{"compound": "Al2Au4La3", "space_group": "C2/m", "method": "r2SCAN meta-GGA", "rigidity modulus [GPa]": 20.4, "modulus of elasticity in tension [GPa]": 56.6, "Poisson ratio (ν)": 0.38, "theoretical density [g/cm³]": 9.76, "B [GPa]": 79.3, "A_U": 2.4}
{"compound": "TiSmNaO4", "space_group": "P4/nmm", "method": "r2SCAN meta-GGA", "rigidity modulus [GPa]": 57.9, "modulus of elasticity in tension [GPa]": 151, "Poisson ratio (ν)": 0.30, "theoretical density [g/cm³]": 5.35, "B [GPa]": 126, "A_U": 0.53}